Simulation summary

MoCrB4 in P6/mmm (+0.75% uniaxial strain along [1-100]) was studied in PBE, where its lattice parameter along the a axis equals 3.038 Å, its c-axis lattice parameter equals 6.288 Å, its density ρ equals 6.345 g/cm3, its mean NN distance equals 1.948 Å, its minimum first-shell coordination distance d_min of Cr equals 2.293 Å and its longest Cr–X distance (X = first-shell neighbor) equals 2.302 Å.

GaAl2Sb3 in Imm2 (+1% uniaxial strain along [010]) was studied in PBE, where its lattice parameter along the a axis equals 4.407 Å, its b equals 13.34 Å, its c-axis lattice parameter equals 6.191 Å, its density ρ equals 4.461 g/cm3, its mean NN distance equals 2.697 Å and its minimum first-shell coordination distance d_min of Ga equals 2.695 Å.

HfPtSe2Te2 in P2/m was studied in r²SCAN, where its lattice parameter along the a axis equals 6.447 Å, its b equals 3.863 Å, its c-axis lattice parameter equals 6.502 Å, its density ρ equals 8.068 g/cm3, its mean NN distance equals 2.642 Å and its β (conventional cell) equals 90.61 deg.

Within PBE, ordered Si0.5Ge0.25Sn0.25 in P3m1 is found to have a lattice parameter along the a axis of 4.113 Å, a c-axis lattice parameter of 6.796 Å, a density ρ of 4.128 g/cm3, a mean NN distance of 2.484 Å, a minimum first-shell coordination distance d_min of Ge of 2.439 Å and a longest Ge–X distance (X = first-shell neighbor) of 2.493 Å.